Crystal & System & Method & Distance from the V solute to the nearest Mo atom [Å] & Bader charge of the vanadium solute [e] & Magnetic moment of the V solute (Hirshfeld) [μ_B] & Voronoi cell volume of the V solute [Å³] \\
\hline
vanadium at the Σ9 (114)[1$\bar{1}$0] symmetric tilt grain boundary in bcc molybdenum & energetically preferred site, 0.84 nm² of boundary area per solute atom & DFT-r2SCAN & 2.50 & 0.51 & 0.00 & 14.4 \\